DFT results

Sb4Se3Te3 [P-1], P substituting for Te (3-fold site), 1 in 9 / DFT-r2SCAN (remark: doubtful: it includes the strain energy of another functional's geometry) / ΔE$_{sub}$ 1.03 eV
GaAl3N2As2 [R3m], S substituting for N (next to 3 Al and 1 Ga), 1 in 8 / PET-OMAD-S (machine-learned potential) / ΔE$_{sub}$ -0.32 eV
MgZnSe$_2$ [R3m, No. 160], Zn-site Ga, 1 out of 7 / PBE+D3(BJ) (remark: doubtful: it includes the strain energy of another functional's geometry) / ΔE$_{sub}$ 1.01 eV
rock-salt SrS [Fm-3m], Se substituting for S, 1 in 27 / DFT (LDA) (remark: doubtful: it includes the strain energy of another functional's geometry) / ΔE$_{sub}$ 0.62 eV
SnSi$_5$ [P-3m1, No. 164], Si-site In (site 4 of 5), 1 out of 30 / DFT-PBEsol / ΔE$_{sub}$ 0.74 eV
Y3C2I [P-3m1], N substituting for C, 1 in 8 / DFT-PBE / ΔE$_{sub}$ -2.48 eV
PbGeSi$_{14}$ [P-42m, No. 111], Si-site In (site 5 of 5), 1 out of 28 / DFT-PBE / ΔE$_{sub}$ 0.70 eV
Sn2GeSiO8 [Imm2], Al substituting for Sn (site 1 of 2), 1 in 8 / PBE+D3 (remark: doubtful: it includes the strain energy of another functional's geometry) / ΔE$_{sub}$ -2.01 eV
CuPt-ordered GaAlAs2 [R3m], In substituting for Al, 1 in 7 / PBE+D3(BJ) (remark: doubtful: it includes the strain energy of another functional's geometry) / ΔE$_{sub}$ 0.57 eV
TaWMoP3 [P3m1], As substituting for P (next to 3 Ta and 3 W), 1 in 12 / DFT-PBEsol (remark: doubtful: it includes the strain energy of another functional's geometry) / ΔE$_{sub}$ 1.03 eV
SiGe3N4O2 [P1], S substituting for N (site 2 of 4), 1 in 12 / DFT (LDA) (remark: doubtful: it includes the strain energy of another functional's geometry) / ΔE$_{sub}$ 3.16 eV
WMo$_3$Ge$_4$Si$_4$ [P4mm, No. 99], Si-site Bi (next to 3 Ge, 3 Mo, 2 Si and 2 W), 1 out of 8 / WC (remark: doubtful: it includes the strain energy of another functional's geometry) / ΔE$_{sub}$ 3.26 eV